{"formula": "In-substituted GaN in the layered hexagonal phase, kept flat, with In at 8.33% cation-site occupancy", "case": "in-plane cell vectors of the wurtzite phase's (0001) plane scaled by +1% biaxial strain, one special quasi-random Ga44In4N48 cell", "xc": "GGA-PBEsol", "remark": "the same calculation in HSE06 missed its lab check", "calculated band gap (counting any defect levels) [eV]": 1.57}